Simulation summary

With r2SCAN meta-GGA, we obtain for an O vacancy in the near-interface region of amorphous Al2O3 on (001)-oriented bixbyite In2O3 (0.1 Å into the bixbyite In2O3 from interface 2, at a site bonded to 1 Al + 2 In) (remark: one site in one model; one charge is only metastable; the same calculation in HSE06 missed its lab check) a transition level above valence band of bixbyite In2O3 (+2/+1) of 2.20 eV, a transition level above valence band of bixbyite In2O3 (+2/0) of 2.07 eV and a transition level above valence band of bixbyite In2O3 (+1/0) of 1.94 eV.